Computed values

cubic OsAl (Pm-3m), He diffusing interstitially, at the highest-energy saddle point for 3D diffusion, He coordinated by 1 Os and 2 Al; DFT-r2SCAN; d_min(He-Os) 1.67 Å; d_min(He-Al) 1.96 Å; separation of the helium atom from the closest ideal He-neighboring osmium lattice site 1.35 Å; jump length λ of the helium atom 2.12 Å